Calculated properties

compound, symmetry, case, theory, remark, result
HZO (HfZrO4), "Pc, #7", "fluorine-on-oxygen substitution neighboring a vacancy on the zirconium sublattice, ordered arrangement of the alloy atoms", r2SCAN, the host may rearrange around F_O–v_Zr(0); F_O–v_Zr can rearrange into a lower defect; the host may rearrange around v_Zr(-1); v_Zr can rearrange into a lower defect, E_bind (> 0 is attractive) for F_O[+] + V_Zr[−] → (F_O-V_Zr)[0] 0.91 eV
indium phosphide (InP), -, magnesium-on-indium substitution neighboring a sulfur-on-phosphorus substitution, r2SCAN, -, "E_rel (lowest found at r = 4.9 Å, q = 0, zero at the nearest pair) 0.36 eV"
lithium orthogermanate (Li4GeO4), "Cmcm, #63", "interstitial germanium, in the growth environment that most promotes this defect", r2SCAN with HSE06 band edges, -, "formation energy (charge -2, Fermi level at VBM) 16.23 eV; formation energy (charge -3, Fermi level at VBM) 22.81 eV"
(110) Zr2Cr3Mn surface, "C2/m, #12", half a layer of Cr termination above Zr, r2SCAN, -, outward displacement of the outermost Cr atoms relative to the slab centre -0.01 Å